First-principles data

ordered In₀.₁₂₅Al₀.₈₇₅As₀.₈₇₅Sb₀.₁₂₅ (Cm), phosphorus at the arsenic position (PAs) (site 1 of 7), 1 in 21 | r2SCAN meta-GGA | substitution energy E_sub: -0.14 eV
CsAlCl₄ (Pnma), tellurium at the chlorine position (TeCl) (site 1 of 3), 1 in 32 | r2SCAN meta-GGA | substitution energy E_sub: 3.40 eV